Computed values

## SrPb5S6 [C2/m]
HSE06 results
mean bond length between the S site and its 6 nearest neighbours: 2.992 Å

## Ca5 S6 Sr1 [C2/m, monoclinic]
r2SCAN results
mean bond length between the S site and its 6 nearest neighbours: 2.879 Å

## Ca2SnGeS4 [P2/m]
HSE06 results
mean bond length between the S site and its 6 nearest neighbours: 2.847 Å

## Ca4 S6 Sc1 Y1 [C2/m, monoclinic]
r2SCAN results
mean bond length between the S site and its 6 nearest neighbours: 2.783 Å